Computed values

Crystal & Symmetry & System & Functional & Remark & Result \\
\hline
ordered Ba$_{0.5}$Sr$_{0.5}$HfO$_{3}$ & No. 146 & at p = 2.5 GPa & r2SCAN & without LO-TO splitting & highest phonon wavenumber at q = 0 (without LO–TO splitting) 688 cm^-1 \\
ordered In$_{0.5}$Ga$_{0.5}$As$_{0.75}$Sb$_{0.25}$ & No. 156 & - & SCAN & doubtful: it includes the strain energy of another functional's geometry & formation energy from the elements -0.23 eV per atom \\
MnTa$_{2}$O$_{6}$ & No. 12 & in the MnV$_{2}$O$_{6}$ lattice & PBEsol+U & - & maximum local spin moment 4.559 μB \\
Hf$_{2}$NbAu & No. 123 & - & TM & - & V/N 19.1 Å³/atom \\
Y$_{2}$Sc$_{2}$InN$_{5}$ & No. 71 & - & HSE06 & - & V/N 12.9 Å³/atom \\
ZnTi$_{2}$Mo & No. 123 & - & r2SCAN & - & c-axis resistivity–mean free path product 12.34 10⁻¹⁶ Ω m² \\
S & No. 63 & at p = 2 GPa & TPSSh & - & computed E$_{g}$^dir 1.672 eV \\
YCrO$_{3}$ & No. 167 & - & HSE06 & not the ground state & computed E$_{gap}$ 4.09 eV \\
CrMnAl & No. 107 & - & MACE-MPA-0 (machine-learned potential) & without LO-TO splitting & highest phonon wavenumber at q = 0 (without LO–TO splitting) 320 cm^-1 \\
SbAsP$_{6}$ & No. 146 & - & BLYP+D3(BJ)+SOC & - & computed E$_{g}$^dir 0.739 eV \\
AlBN$_{2}$ & No. 115 & - & LDA & - & V/N 7.9 Å³/atom \\
CaAgSeI & No. 166 & - & SCAN & - & directional harmonic mean hole mass ⟨1/m$_{h}$*⟩⁻¹ 1.064 mₑ \\
AgAlSiO$_{4}$ & No. 82 & - & PBEsol & - & c$_{33}$ 117.2 GPa; c$_{44}$ 36.17 GPa; Poisson's ratio from the Hill-averaged bulk and shear moduli 0.338; polycrystalline longitudinal sound velocity 5.670 km s⁻¹; polycrystalline shear wave velocity 2.808 km s⁻¹; Debye temperature Θ$_{D}$ from the average sound velocity 394.8 K \\
Hf2TiS6 & C2/m & - & r2SCAN+D3(BJ) & - & lattice parameter a 13.18 Å; cell parameter along the b axis 3.562 Å; length of lattice vector c 8.483 Å; ρ 5.169 g cm⁻³; mean nearest-neighbour distance 2.476 Å; angle β between the conventional lattice vectors a and c 105.6 deg \\
Au3Ge & Pm-3m & - & PET-OMAD-S (machine-learned potential) & without LO-TO splitting & highest phonon wavenumber at q = 0 (without LO–TO splitting) 130 cm^-1 \\
MgPtPdAl & No. 216 & - & HSEsol & - & incompressibility 158 GPa \\